1. double perovskite MgO6Sr2W (#87), +1.6% strain along the [001] axis, no transverse cell relaxation: PBEsol me* 1.19 m₀
2. Y5Bi3 (P63/mcm): PET-OMAD-S (machine-learned potential) lowest ω_opt(Γ) (< 0 if imaginary) 59.12 cm-1
3. Ge4SSeTe2 (#6), ordered, space group Pm, 33% unlike pairs: rev-vdW-DF2 mean atomic volume 25 Å³ per atom
4. LiNb2O6Rb (#146), same cell size and shape as KLiNb2O6: LDA calculated bandgap 3.9 eV